| crystal | case | theory | remark | mean bond length of In (inside a domain) [Å] | mean bond length of In (at the wall) [Å] | mean bond length of In (at the moving wall's transition state) [Å] |
|---|---|---|---|---|---|---|
| 180° domain boundary on (11-20) in wurtzite InN | (11-20) armchair IDB, εxx = εyy = -2% with z ∥ c | r2SCAN+rVV10 | one structure has almost no gap | 2.140 | 2.134 | 2.128 |